Calculated properties

According to HSE, the B_Ga-Mn_Ga complex in hexagonal gallium mononitride (charge +1, spin 3/2, about C1 symmetry, nucleus: Ga with 4 N at 1.94 to 1.98 Å, 3.12 Å from the atom with the most spin) (remark: the isotropic part lacks core polarization) has an isotropic ⁶⁹Ga hyperfine coupling a of 27.1 MHz and an axial ⁶⁹Ga hyperfine coupling b (A∥ = a + 2b) of 1.55 MHz.